First-principles data

- amorphous SiO2 with 4.1 OH/nm², reaction O-[C3H9Si]* + MoOCl4 → O-MoCl4(O[C3H9Si])* at a full inhibitor layer of (dimethylamino)trimethylsilane (bound by SiMe3(NMe2) + H* → SiC3H9* + C2H7N; 2.8 per nm²), surface cell area 1.45 nm², p = 10 Pa: transition-state theory on r²SCAN+rVV10 (remark: not checked against measurements; one patch of a glass that a learned potential made; the slab has a lower form; with estimated vibrations) Arrhenius activation energy referenced to the adsorbed state at 400 °C 1.80 eV, lg(A/s⁻¹) for the forward reaction of the adsorbed reactant, T = 400 °C 11.7, log10(k/s⁻¹) from the adsorbed state at 400 °C -1.8, log10 kr (reverse reaction, kr in s⁻¹) at 400 °C 1.7, log10 of the forward rate per site in s⁻¹ at 400 °C, ignoring the reverse reaction -11.7
- a-Si3N4 with an areal density of 4.3 per nm² for NH2 and 4.3 per nm² for NH, reaction N-H* + Hf(MeCp)2Me2 → N-Hf(MeCp)2Me* + CH4 (Hf(MeCp)2Me2 = dimethylbis(methylcyclopentadienyl)hafnium), surface cell area 2.33 nm², p = 10 Pa: transition-state theory on rev-vdW-DF2//r²SCAN+rVV10 (remark: this method missed its lab check on sticking probabilities; its edge-sharing tetrahedra may be unusually reactive; one patch of a glass that a learned potential made; the slab has a lower form) Arrhenius activation energy referenced to the adsorbed state at 250 °C 0.92 eV, log10(k/s⁻¹) from the adsorbed state at 250 °C 1.9, log10 kr (reverse reaction, kr in s⁻¹) at 250 °C -11.7, log10 of the reaction probability per impingement at T = 250 °C -9.8
- clean TiN(100), reaction iPrOH → C3H7O* + H* (by C-H scission, on the surface's metal atoms; iPrOH = isopropanol), surface cell area 1.16 nm², p = 10 Pa: transition-state theory on optB88-vdW//r²SCAN+rVV10 (remark: r2SCAN+rVV10 missed its lab check on sticking probabilities; its electronic state is in doubt; with estimated vibrations) Arrhenius activation energy referenced to the adsorbed state at 250 °C 1.67 eV, log10(k/s⁻¹) from the adsorbed state at 250 °C -3.3
- amorphous Al2O3 with 7.2 OH/nm², reaction WF6 → WF5* + F* at a full inhibitor layer of bis(dimethylamino)dimethylsilane (bound by SiMe2(NMe2)2 + H* → SiC4H12N* + C2H7N; 1.8 per nm²), surface cell area 1.11 nm², p = 10 Pa: transition-state theory on HSE06-D3(BJ)//r²SCAN+rVV10 (remark: not checked against measurements; from a constrained structure, not a true saddle; one patch of a glass that a learned potential made; other bonds change too; the slab has a lower form; the top may be a constrained point on the way into the layer; with estimated vibrations) Arrhenius activation energy referenced to the adsorbed state at 400 °C 0.28 eV, log10(k/s⁻¹) from the adsorbed state at 400 °C 9.7, log10 of the reaction probability per impingement at T = 400 °C -3.8
- bare Cu(111), reaction SiH3(NiPr2) → SiH2(NiPr2)* + H* (SiH3(NiPr2) = (diisopropylamino)silane) at a full inhibitor layer of butanethiol (bound by BuSH → C4H9S* + ½ H2; 6.1 per nm²), less one molecule per cell,, 1.48 nm² cell, gas at 10 Pa: transition-state theory on rev-vdW-DF2//r²SCAN+rVV10 (remark: not checked against measurements; with estimated vibrations) Arrhenius activation energy referenced to the adsorbed state at 250 °C 2.24 eV, log10(k/s⁻¹) from the adsorbed state at 250 °C -9.2, log10 kr (reverse reaction, kr in s⁻¹) at 250 °C 8.4, log10 of the reaction probability per impingement at T = 250 °C -23.4
- amorphous HfO2 with 6.7 OH per nm², reaction O-H* + HfCp(NMe2)3 → O-Hf(C5H5)(NMe2)2* + HNMe2 (HfCp(NMe2)3 = (cyclopentadienyl)tris(dimethylamido)hafnium) at a full inhibitor layer of benzenethiol (bound by PhSH + OH* → C6H5S* + H2O; 4.2 per nm²), less one molecule per cell,, 1.19 nm² cell, gas at 10 Pa: transition-state theory on ωB97M-V//r²SCAN+rVV10 (remark: not checked against measurements; a surface atom is drawn up, over an unknown barrier; from a constrained structure, not a true saddle; one patch of a glass that a learned potential made; the true top may be higher; with estimated vibrations) Arrhenius activation energy referenced to the adsorbed state at 250 °C 0.80 eV, log10(k/s⁻¹) from the adsorbed state at 250 °C 0.4, log10 kr (reverse reaction, kr in s⁻¹) at 250 °C 6.3, log10 of the reaction probability per impingement at T = 250 °C -9.2
- clean tungsten (110) surface, reaction C4H9* + H2 → C4H10 + H* at a full inhibitor layer of butanethiol (bound by BuSH → C4H9* + S* + ½ H2; 2.7 per nm²), surface cell area 1.48 nm², p = 10 Pa: transition-state theory on r²SCAN+rVV10 (remark: this method missed its lab check on layers' densities and losses; a higher saddle may lie on the way) Arrhenius activation energy referenced to the adsorbed state at 250 °C 0.08 eV, lg(A/s⁻¹) for the forward reaction of the adsorbed reactant, T = 250 °C 10.1, log10(k/s⁻¹) from the adsorbed state at 250 °C 9.3, log10 kr (reverse reaction, kr in s⁻¹) at 250 °C 4.2, log10 of the reaction probability per impingement at T = 250 °C -2.9
- hydroxylated monoclinic ZrO2 (-111) surface with a bridging OH density of 4.5 nm⁻², reaction O-[C3H9Si]* + HfCl4 → O-HfCl3* + [C3H9Si]Cl at a full inhibitor layer of (dimethylamino)trimethylsilane (bound by SiMe3(NMe2) + H* → SiC3H9* + C2H7N; 3.0 per nm²), surface cell area 1.33 nm², p = 10 Pa: transition-state theory on r²SCAN+rVV10 (remark: not checked against measurements; from a constrained structure, not a true saddle; the top may be a constrained point on the way into the layer; with estimated vibrations) Arrhenius activation energy referenced to the adsorbed state at 250 °C 0.86 eV, lg(A/s⁻¹) for the forward reaction of the adsorbed reactant, T = 250 °C 12.7, log10(k/s⁻¹) from the adsorbed state at 250 °C 4.4, log10 kr (reverse reaction, kr in s⁻¹) at 250 °C 2.3, log10 of the reaction probability per impingement at T = 250 °C -9.8